DFT results

When hexagonal WTaSe2S2 in P-6m2 (2/2 superlattice) is calculated with rev-vdW-DF2, the mean atomic volume is 19.9 A^3/atom.
When monoclinic Al2Ga2AsP2Sb in Pm is calculated with PET-MAD-S 1.6 (machine-learned potential), the bulk modulus B is 67 GPa.
When RbLiS in P4/nmm is calculated with PBE+D3(BJ) (remark: doubtful: it includes the strain energy of another functional's geometry), the E_f is -1.33 eV/atom.
We ran PBEsol on In2GaAlAs4 in Pmm2 and found that its calculated density is 5.127 g/cm3, its nearest-neighbor distance averaged over all atoms is 2.510 Å, its lattice parameter along the a axis is 4.153 Å, its length of lattice vector b is 8.306 Å, its cell parameter along the c axis is 5.878 Å and its average distance d_avg from As to the 4 nearest atoms is 2.546 Å.